At the DFT-r2SCAN level, tetragonal yttrium aluminum selenide (YAlSe) (P4/nmm, #129) shows a formation enthalpy of -1.17 eV atom⁻¹. According to DFT-r2SCAN, tetragonal titanium iron cobalt germanide (TiFeCo4Ge2) (I41/amd, #141) has a calculated electronic band gap of 0.00 eV.